{"compound": "Fe5 Mn1 Ni6", "space_group": "P4/mmm, no. 123", "method": "PET-OMat-S (machine-learned potential)", "Voigt–Reuss–Hill shear modulus [GPa]": 81.93, "modulus of elasticity (Hill average) [GPa]": 210.5, "elastic modulus C11 [GPa]": 301.2, "elastic modulus C12 [GPa]": 23.15, "elastic modulus C13 [GPa]": 142.2, "elastic modulus C33 [GPa]": 279.8}